CdO [P4/nmm, #129]
functional: r2SCAN+rVV10
wavenumber of the lowest-lying optical phonon at the Brillouin zone centre (negative if imaginary): -232.2 cm-1

LiO3Zn2 [C2/c, #15], uniaxial strain ∥ [010]: -1.6%
functional: DFT (r2SCAN)
a-axis lattice constant: 5.223 angstrom
length of lattice vector b: 8.698 angstrom
c lattice constant: 9.730 angstrom
mass density: 5.634 g/cm³
avg. NN distance rNN: 2.027 angstrom
shortest Li–neighbor distance in the first coordination shell: 2.090 angstrom

MoSSe, two-dimensional structure
functional: WC
wavenumber of the lowest-lying optical phonon at the Brillouin zone centre (negative if imaginary): 205.1 cm-1

MgGeO2 [P4mm]
functional: DFT (LDA)
calculated smallest direct gap: 2.178 eV

PtS2Se2Ti [P2/m, #10]
functional: rev-vdW-DF2
remark: doubtful: it includes the strain energy of another functional's geometry
formation energy per atom: -0.8 eV atom⁻¹

hcp Co, hexagonal close-packed starting structure
functional: RPBE
remark: doubtful
mean Fermi speed: 3.406 10⁵ m/s

ordered PdCoGe0.5Si1.5 [Pm, #6]
functional: vdW-DF-cx
D(E) averaged from about 0.2 eV below to about 0.2 eV above EF: 0.344 states/eV per atom

GeO6Si2 [C2, #5], uniaxial strain ∥ [100]: -2.4%
functional: rigid-ion Morse (force field)
E(ε) − E(0): 1.406 meV/atom
uniaxial stress σ (positive in tension): -1.352 GPa

ordered K0.5Rb1.5NiO2 [Amm2, #38]
functional: DFT-PBE
mean atomic volume: 23 Å³/atom

GeNiPd3Si3 [Pm, #6]
functional: SevenNet-l3i5 (machine-learned potential)
bulk modulus B0: 154 GPa

GeHfO8Si2 [Pm, #6]
functional: r2SCAN+rVV10
calculated band gap Eg: 4.3 eV

CrSe2 [P-3m1, #164], uniaxial strain ∥ [11-20]: +3%
functional: rVV10
a-axis lattice constant: 3.564 angstrom
c lattice constant: 5.658 angstrom
mass density: 5.504 g/cm³
avg. NN distance rNN: 2.508 angstrom
shortest Se–neighbor distance in the first coordination shell: 2.508 angstrom
maximum distance from Se to its first-shell neighbors: 2.529 angstrom
expt.: unstrained CrSe2 (octahedral coordination, P-3m1): a = 3.399, c = 5.915 Å

ordered ZrGe0.75Sn0.25 [P3m1, #156], ε_biax = -1.2% in the (0001) plane
functional: DFT-PBEsol
a-axis lattice constant: 3.526 angstrom
c lattice constant: 15.69 angstrom
mass density: 6.898 g/cm³
avg. NN distance rNN: 2.696 angstrom
shortest Zr–neighbor distance in the first coordination shell: 2.739 angstrom
maximum distance from Zr to its first-shell neighbors: 3.526 angstrom

La2SSe2 [P-6m2, #187], ε_biax = -1.5% in the (10-10) plane
functional: DFT-PBE
calculated band gap Eg: 1.3 eV

BaPPd2Sb [P4mm, #99]
functional: SCAN
formation energy per atom: -0.8 eV atom⁻¹

ordered Hf0.6Zr0.4N [R-3m, #166], ε_biax = -1% in the (0001) plane
functional: MACE-MPA-0 (machine-learned potential)
mean atomic volume: 12 Å³/atom

hcp Zn [P6_3/mmc, #194], at 5 gigapascals
functional: DFT-PBEsol
remark: doubtful
mean Fermi speed: 14.52 10⁵ m/s

FeBr2, sheet, +4% biaxial strain in its plane
functional: hybrid DFT (HSE06)
remark: doubtful: the run may have ended in a false, metastable or unconverged electronic or spin state
calculated band gap Eg: 0.0 eV

ordered Sn0.1Ge0.9 [R3m, #160]
functional: GFN1-xTB (tight binding)
elastic modulus C33: 119.7 GPa
elastic modulus C44: 27.84 GPa
Poisson's ratio νH in the Hill approximation: 0.311
empirically predicted hardness HV: 4.392 GPa
aggregate compressional wave velocity VP: 4.555 km/s
S-wave velocity of the polycrystalline material: 2.385 km/s

ordered Hf0.5Zr0.5O2 [Pc, #7], at 10 gigapascals
functional: GW (G0W0@PBE)
calculated smallest direct gap: 5.894 eV

GeNiPt3Si3 [Pm, #6], at 2.5 gigapascals
functional: PET-OMat-S (machine-learned potential)
mean atomic volume: 15 Å³/atom

ordered CdSn2S1.5Se1.5 [P2/m, #10]
functional: PET-OMAD-S (machine-learned potential)
mean atomic volume: 24 Å³/atom

ordered Pt2Ge0.5Si0.5 [Pmc2_1, #26]
functional: DFT (LDA)
D(E) averaged from about 0.4 eV below to about 0.4 eV above EF: 0.213 states/eV per atom

NbReS2Te2, two-dimensional structure, isotropic in-plane strain of +3.6%
functional: SevenNet-0 (machine-learned potential)
E(ε) − E(0): 18.92 meV/atom
mean in-plane 2D stress (positive = tensile): 2.353 N/m

Sr5Fe2CrO10 [Fmm2]
functional: PBE+U
largest local spin magnetic moment μ_spin: 4.140 μ_B

MoNbSe8W2 [P3m1, #156], at 4 gigapascals
functional: GFN1-xTB (tight binding)
mean atomic volume: 18 Å³/atom

FeMnPdPt [Cmmm, #65]
functional: DFT-PBEsol
mean atomic volume: 14 Å³/atom

N3Ta2V [P-6, #174]
functional: DFT-PBE
formation energy per atom: -1.1 eV atom⁻¹

ZnPbS2 [P4mm]
functional: SCAN
D(E) averaged from about 0.2 eV below to about 0.2 eV above EF: 0.088 states/eV per atom

Mo3TaTe8 [P-6m2, #187]
functional: PBE+SOC
calculated band gap Eg: 0.0 eV

Nb2O10TaV [Pm, #6], uniaxial strain ∥ [010]: -2%
functional: HSEsol
calculated band gap Eg: 3.0 eV

AgTi3 [Pm-3m, #221]
functional: DFT-PBEsol
remark: doubtful: differences from other cells or methods may come from unequal k-meshes, smearings or other settings
largest local spin magnetic moment μ_spin: 0.000 μ_B